First-principles data

titanium trialuminide [Pmmm] | PET-OMAD-S (machine-learned potential) (remark: without LO-TO splitting) | highest optical phonon frequency at Γ: 326 1/cm
BaCu₂O₂ [I4₁/amd] | PBEsol (remark: without LO-TO splitting) | highest optical phonon frequency at Γ: 610 1/cm
Mg₃ZnSi₂O₈ [P3̄m1] | PET-OMat-S+D3(BJ) (machine-learned potential) (remark: without LO-TO splitting) | highest optical phonon frequency at Γ: 965 1/cm
W₂GeC [P6₃/mmc], lattice parameters set to Nb₂GeC values | PET-OMat-S (machine-learned potential) (remark: without LO-TO splitting) | highest optical phonon frequency at Γ: 529 1/cm